tantalum molybdenum carbide Ta2Mo2C3 (C2/m) by r²SCAN+D3(BJ) → theoretical band-gap energy 0.00 eV
RbAgO2 (C2/c) by r²SCAN+D3(BJ) → heat of formation -0.75 eV/atom
Sn5SiGe8 (Cm) by r2SCAN → Sn–neighbour distance averaged over the 4 closest atoms 2.639 angstrom, Si–neighbour distance averaged over the 4 closest atoms 2.498 angstrom
copper bismuth oxide CuBiO3 (P21/c) by MACE-MPA-0 (machine-learned potential) → V/N 14.7 Å³/atom
Cu2GeSe3 (Cmc21), (100)-oriented surface, 11.7 Å film by HSEsol (remark: doubtful: it includes the strain energy of another functional's geometry) → γ_surf 0.24 J m⁻²
YPtAg2 intermetallic (I4/mmm), neutral silver monovacancy, 36-atom cell by r2SCAN → avg. 1NN radial relaxation around the defect (+ outward, − inward) -0.028 angstrom, maximum host-atom displacement 0.111 angstrom
gallium tantalum oxide GaTaO4 (C2/m), (001)-oriented surface, 6.4 Å film by HSE06 → E_vac − E_VBM 7.88 eV
Ir2ZnGa intermetallic (Fm-3m), neutral iridium monovacancy, 32-atom cell by MS-B86bl → electronic DOS in a window of about ±0.4 eV centered on the Fermi energy 0.351 states/eV per atom
MgIr2Sn2 intermetallic (Pmmn), neutral iridium monovacancy (8-fold site), 30-atom cell, from the pure elements by r2SCAN → energy of formation 0.99 eV
Tl2CrFI3 (Immm) by HSE06 (remark: doubtful) → theoretical band-gap energy 1.32 eV
Hf4AlC2Te (P-6m2), neutral hafnium monovacancy (site 1 of 2), 32-atom cell by BLYP → electronic DOS in a window of about ±0.4 eV centered on the Fermi energy 0.329 states/eV per atom
TlSe-type InGaTe2 (I4/mcm), (100) surface, 8.3 Å film by r2SCAN → E_vac − E_VBM 5.36 eV